LuCdAsSe in P3m1 was studied in r²SCAN+rVV10, where its density equals 7.21 g/cm³, its signed distance to the hull of all other phases (positive above) equals 32 meV atom⁻¹ and its cohesive energy Ec equals 4.11 eV per atom. La15AgCu16O48 in I4/mmm was studied in r²SCAN+U, where its bulk modulus B equals 173 GPa.